According to RPBE, adsorbed W cluster of size n = 6 on Ti(0001) (most stable structure located, not reacted with the substrate) (remark: the same calculation in r2SCAN+rVV10 missed its lab check; rests on an intact structure that is metastable against reacting with the surface; the slab's magnetism may be an artefact) has an average adatom–adatom binding energy per atom of the cluster, isolated-adatom reference (positive = attractive) of 0.96 eV, a reaction energy for cluster(N) → cluster(N−1) + isolated adatom, all adsorbed of 1.11 eV, a formation energy per atom with respect to bulk metal of 1.29 eV, an average binding energy per atom of the supported cluster, free-atom reference (positive = bound) of 6.37 eV, an energy required to break up into separate 4- and 2-atom clusters on the surface of 1.27 eV and an energy required to break up into separate 3- and 3-atom clusters on the surface of 1.16 eV.
At the RPBE level, a self-adsorbed W atom on the (211) plane of body-centred cubic W (ideal truncation of the bulk crystal) (remark: not checked against measurements) shows an energy of formation relative to the bulk of 1.05 eV.
According to LDA, perovskite SrTiO3:Ba (3 Ba_Sr per 4 f.u.) (lowest arrangement found, (001) film at -3% biaxial strain, space group P4mm, pseudocubic axes a ≤ b) (remark: not checked against measurements; for one orientation of the dopants; the cell is polar, so this may be a frozen ferroelectric's response; omits the quantum motion that keeps real SrTiO3 non-polar; includes local shifts around the defects) has a formal-charge ionic polarization of 29.6 μC cm⁻².
At the RPBE on r2SCAN+rVV10 geometries level, single Mn atom on freestanding 1T-HfS2 monolayer with one S vacancy in the top S layer (remark: not checked against measurements) shows a penetration barrier from above, relative to the landing site of 2.10 eV and an out-of-plane diffusion barrier across the sheet from the bottom side, from the landing site of 2.44 eV.
According to HSE06-D3(BJ)//r2SCAN+rVV10, the reaction [C6H6N]* + Hf(NMe2)4 → NMe2* + [C6H6N]Hf(NMe2)3 (Hf(NMe2)4 = tetrakis(dimethylamido)hafnium) at a full inhibitor layer of aniline (bound by aniline + OH* → C6H6N* + H2O; 4.2 per nm²), less one molecule per cell, on Cu2O(100) with 5.6 bridging OH/nm² (model of native copper oxide) (1.43 nm² supercell) (remark: not checked against measurements; in the adsorbed product the ligand only bridges to the surface) has a reaction energy from the separated reactants to the adsorbed products of 1.84 eV.
According to HSE06-D3(BJ)//r2SCAN+rVV10, the etch step *SnF + *O + HF(g) + HF(g) → *SnF-F + *O-H + HF(g) (HF splitting its H-F bond over SnF and O, with a second HF as the proton's relay) on fluorinated rutile SnO2(110), with 4.7 terminal F and 4.7 bridging F per nm² (1.29 nm² surface cell) (remark: not checked against measurements; a higher saddle may lie on the way; other bonds change too; sensitive to the slab's thickness; the saddle covers only a later part of the step) has a maximum energy increase from any state to any later state along the reaction path, counting desorption of 1.88 eV.
At the r2SCAN+rVV10//PBE0-D3(BJ) level, the gas-phase reaction Si(CH3)3(OH) → Si(CH3)2(OH) + CH3 (remark: not checked against measurements) shows a ΔH_rxn at 298 K of 361.2 kJ mol⁻¹.
At the ωB97X-D3(BJ) level, gaseous InMe(AsH3) (name: (arsine)(methyl)indium) shows a zero-point energy E_ZP of 1.570 eV.
At the PBEsol + defect scattering theory level, TiSi2 (titanium disilicide) (space group Fddd, #70) (cell axes in order of increasing length a, b, c) (remark: not checked against measurements; this defect holds the excess only below a site fraction of about 3e-14 at 400 °C) shows a ρ_0 per at.% excess Si (dilute limit, Ti vacancies) of 51.3 micro-ohm cm.
At the harmonic transition-state theory on r2SCAN+rVV10//rev-vdW-DF2 level, the reaction RuCp2* → Ru(Cp)* + (Cp)* on Ru(0001) (remark: the same calculation in rev-vdW-DF2 missed its lab check on barriers; the saddle is mainly another motion than the bond's breaking) shows a log10 k_f(200 °C) in s⁻¹ of 0.2, a log10 k_f(300 °C) in s⁻¹ of 2.4, a log10 k_f(400 °C) in s⁻¹ of 3.9, a log10 of the backward rate constant in site⁻¹ s⁻¹ at 300 °C and unit coverages of -19.5 and a reactive sticking coefficient at 300 °C (log10) of -0.9.
At the RPBE//r2SCAN+rVV10 level, the etch step *Zr + *OH + HBr(g) → *Zr-Br + H2O(g) (HBr turning OH into H2O) on hydroxylated monoclinic ZrO2(-111), with 2.3 terminal OH, 2.3 bridging OH and 2.3 H2O per nm² (1.33 nm² surface cell) (remark: not checked against measurements; no saddle was found) shows a maximum energy increase from any state to any later state along the reaction path, counting desorption of 0.40 eV.
At the rev-vdW-DF2 level, C2H2 adsorbed on Rh(111) shows a d_min(C–Rh), adsorbate C to surface Rh of 2.01 angstrom, a length of the C–H bond in the adsorbed state of 1.10 angstrom and an intramolecular C–C bond length of the adsorbed species of 1.39 angstrom.
According to HSE06-D3(BJ)//r2SCAN+rVV10, a neutral Ge atom on Al's site in clean AlN(11-20) slab (1.07 nm² supercell) (remark: its k-points omit Γ, so the gap may be too wide; the reference has a trapped carrier, so it depends on that one's depth) has a computed gap of the thin slab with its surface states (with Ge in the fifth atomic layer) of 1.08 eV, a highest occupied level of the slab (with Ge in the fifth atomic layer, relative to vacuum) of -3.37 eV and a lowest unoccupied level of the slab (with Ge in the fifth atomic layer, relative to vacuum) of -2.29 eV.
According to r2SCAN+rVV10, rutile TiO2 with 1 Ti replaced by Si in a supercell of 8 formula units ((110) film coherently strained to SnO2, space group P1) (remark: not checked against measurements; for one orientation of the dopants) has an ECoN(Si) of 4, a maximum silicon offset with respect to its site in the ideal structure of 0.67 angstrom and a maximum oxygen offset with respect to its site in the ideal structure of 0.47 angstrom.
At the r2SCAN level, interstitial H near the interface of SiO2 on Si(001) under 1.5% biaxial tension (0.4 Å into the amorphous SiO2 from interface 1, bonded to 1 Si at charge +1, bonded to 1 H at charge -1, Fermi level at the VBM of Si, against H2 molecules) (remark: one site in one model; includes a wider rearrangement of the stack; not checked against measurements) shows a defect formation energy in charge state +1 of 0.11 eV.
At the ωB97M-V//ωB97X-D3(BJ) level, gaseous SnH2(NMe2)⁺ (cation of: (dimethylamido)dihydridotin) shows a 2S+1 (ground state) of 1.
According to PBEsol on r2SCAN+rVV10 geometries, an O vacancy at the 180° domain wall on (100) in polar orthorhombic (Pca2₁) HfO2 (same tetragonal distortion in both domains, no polar-layer offset, q = 0, defect at nonpolar parent coordinates (0.25, 0.75, 0.25), 3-coordinate O site, 51 Å² of DW per defect) (remark: not checked against measurements; the fixed cell favours places midway through a step) has a defect–domain-wall binding energy (positive = attractive) of 0.084 eV.
At the r2SCAN on r2SCAN+rVV10 geometries level, a surface O atom (bonded to H and 3 Ti; donating an H bond to O, donating an H bond to S; 0.1 Å below the adsorbate-free surface's top heavy atom) beside reacted MeSO3H (split into CH3O3S (with no bond to the surface) and H (on O)) on (111) surface of TiN with a full oxygen overlayer where the next nitrogen layer would lie and hydrogen on every third oxygen atom (at a coverage of 1.08/nm²) (remark: an idealized termination; other products may be lower) shows a ground-state QTAIM charge of O of -1.34 e and a QTAIM charge of O in the presence of the core hole, including the hole's charge of -0.84 e.
At the ωB97X-D3(BJ) level, gaseous GeCl2(NH3) (name: amminedichlorogermanium) shows a zero-point energy E_ZP of 1.126 eV, a lowest harmonic vibrational wavenumber of 84 cm^-1 and a highest ν_harm of 3620 cm^-1.
At the RPBE + transition-state theory with r2SCAN vibrations level, the Mo adatom on bcc Mo(110) (ideal cut) (remark: the same calculation in r2SCAN missed its lab check) shows a log10 of the defect diffusivity perpendicular to [001] in cm²/s at 300 °C of -7.5, a log10 of the thickness–diffusivity product δD_s for surface diffusion perpendicular to [001] in cm³ s⁻¹ at 100 °C of -31.5, a log10 of the thickness–diffusivity product δD_s for surface diffusion perpendicular to [001] in cm³ s⁻¹ at 300 °C of -23.9 and a log10 of the thickness–diffusivity product δD_s for surface diffusion perpendicular to [001] in cm³ s⁻¹ at 400 °C of -21.8.
At the RPBE//rev-vdW-DF2 level, dmap adsorbed on Ni/Si-terminated NiSi(010) (axes b < a < c) (dmap: 1-dimethylamino-2-propoxide) (remark: the same calculation in rev-vdW-DF2 missed its lab check) shows an E_form using CH4, H2O, NH3 and H2 gases as references of 5.02 eV.
At the optB88-vdW//rev-vdW-DF2 level, the reaction H2* → 2 H* on Si-terminated CoSi2(111) precovered with 13.5 Si per nm² (surface cell area 1.12 nm²) (remark: the same calculation in rev-vdW-DF2 missed its lab check on clean surfaces' barriers; the saddle has no imaginary mode on a rigid slab) shows an activation energy from the adsorbed reactant of 0.77 eV, a reverse E_a relative to isolated adsorbed products of 1.50 eV and a transition-state energy relative to the gas-phase reactant of 0.68 eV.
At the ωB97X-D3(BJ) level, gaseous BOI (name: iodooxoboron) shows a zero-point energy E_ZP of 0.199 eV.
At the r2SCAN level, the Σ41 (910)[001] symmetric tilt grain boundary in fcc Al (remark: may depend on the cell's size) shows a largest interstitial site radius, taken to the nearest atomic centre rather than the atom's surface of 2.33 angstrom.
At the ωB97X-D3(BJ) level, gaseous MoF4(OH) (name: tetrafluoro(hydroxo)molybdenum) shows a shortest centre–ligand Mo–F bond distance of 1.810 angstrom, a maximum Mo–F distance (central atom to ligand) of 1.887 angstrom, an internuclear separation R(Mo–O) of 1.834 angstrom, a smallest F–Mo–F bond angle of 90 deg, a largest angle subtended at Mo by two F atoms of 179 deg and a F-Mo-O bond angle (min.) of 87 deg.
At the RPBE//r2SCAN+rVV10 level, the reaction H(g) → H(surface) on initially bare amorphous InGaZnO4, after adsorbing 15.5 H per nm² (1.16 nm² cell) (remark: not checked against measurements; a rebuilt layer, which a real surface needn't reach; electrons probably enter the slab's conduction band, so it's sensitive to the cell and method; one patch of a glass that a learned potential made) shows a mean differential reaction energy over the range from zero to this coverage of -2.50 eV.
According to r2SCAN+rVV10, wurtzite ZnO with Li on 25% of the cation sites and B on 25% of the cation sites (stress-free, one quasi-random Zn24Li12B12O48 cell) (remark: the same calculation in HSE06 missed its lab check) has a computed band gap E_g (counting any defect levels) of 2.36 eV.
According to r2SCAN-D4 on a saddle from the learned potential OrbMol-v2, the gas-phase ligand exchange IrCp(CO)2 + Al(CH3)3 → Ir(CH3)(CO)2 + Al(CH3)2Cp (remark: not checked against measurements; DFT didn't confirm this saddle) has a transition-state energy without ZPE or thermal corrections vs. the free reactants (singlet route, step 2 of 2) of -10.4 kJ mol⁻¹.
According to HSE06, polar orthorhombic ZrO2 (space group 29) with cation-site Er at 12.5% and compensating O vacancies on 3.12% of the O sublattice (zero external stress, random alloy modelled by one Zr28Er4O62 SQS) (remark: not checked against measurements; a more distorted form of the stress-free polar phase is lower) has a mean optical dielectric constant of 4.51.
At the B3LYP-D4/C-PCM with no outer waters level, the [In(CH4N2O)(H2O)5]3+ cation in aqueous media (octahedral, singlet, ligand bound by 1 carbonyl O; ligand, in any protonation state: urea) shows a largest harmonic vibrational wave number ν̃ of 3790 cm^-1.
According to ωB97M-V//ωB97X-D3(BJ), the gas-phase reaction WO2I2⁻ → WOI2 + O⁻ (remark: not checked against measurements; unsure, as CCSD(T) disagrees) has a D(0 K) of 7.93 eV.
According to r2SCAN+rVV10 with HSE06 band edges, interstitial Mo in In4AsP3 (space group P-43m) (an ordered alloy) (remark: a lower state may be missing; less sure for a partly filled d or f shell; an unsure finite-size correction; a charge may not be stable) has a (2+/3+) defect level above the top of the valence band of 0.32 eV and a (2+/3+) defect level below the bottom of the conduction band of 0.83 eV.